Computed values

* additional ruthenium atom in the amorphous La2O3 matrix, charge +2, mean over cells: r²SCAN (remark: a learned potential made the glass; a saddle is unconfirmed) host strain energy at the saddle point of the hop 3.34 eV